Calculations on the reaction Mo(C6H6)2* → Mo(cyclo[CCHCHCHCHCH])(C6H6)* + H* on Si-terminated Mo5Si3(110) with optB88-vdW//rev-vdW-DF2 (remark: the same calculation in rev-vdW-DF2 missed its lab check) yield a forward activation barrier from the adsorbed reactant of 0.85 eV and an apparent activation energy relative to the gas-phase reactant of -0.35 eV.
Calculations on the reaction Ru(EtCp)* → Ru* + (EtCp)* on Al/Ru-terminated RuAl(110) with rev-vdW-DF2 (remark: this method missed its lab check; DFT didn't follow the whole path) yield a forward activation barrier from the adsorbed reactant of 2.02 eV.
Calculations on the H-loss step CH3CH2CH2* → CH3CHCH2* + H* on the ScSi(010) slab (Sc/Si-terminated, bulk cell edges c < a < b) with optB88-vdW//rev-vdW-DF2 (remark: the same calculation in rev-vdW-DF2 missed its lab check) yield a forward activation barrier from the adsorbed reactant of 0.77 eV.
Calculations on the reaction WH2Cp2* → WH2(cyclo[CCHCHCHCH])(Cp)* + H* on W(110) with rev-vdW-DF2 (remark: this method missed its lab check; an adsorbate's ring lies on the surface, and has nearly left its metal; it probably has a faster way to split) yield a forward activation barrier from the adsorbed reactant of 0.75 eV.